First-principles data

Q: What does r²SCAN give for cubic TaMo (Pm-3m)?
A: The DOS at E_F with SOC is 0.58 per eV per atom.

Q: What does r²SCAN give for monoclinic LiTa4O8 (Cm)?
A: The DOS at E_F with SOC is 0.14 per eV per atom and the cohesive energy per atom with spin-orbit coupling (SOC) is 7.01 eV per atom.